Ca2RuPtO6 (space group C2/m) | LDA (VWN) (remark: doubtful: it includes the strain energy of another functional's geometry) | formation energy referenced to the Cmcm phases of CaPtO3 and CaRuO3: 14.14 meV per atom